Computed values

crystal  system  theory  remark  potential energy referenced to the undisturbed surface and a distant projectile [eV]
initially bare W(110) after adding 14.2 F per nm²  one impact of a neutral 15 eV Ar atom, incident along the normal, aimed at a point 0.1 Å from the middle of the widest gap between the top atoms, on a line that passes 1.92 Å from F 1.6 Å above the top and 1.74 Å from F 1.2 Å above the top, slab at 0 K, at the moment of the greatest force on the projectile  PBEsol on r²SCAN geometries  not checked against measurements; one trajectory, not a mean  9.53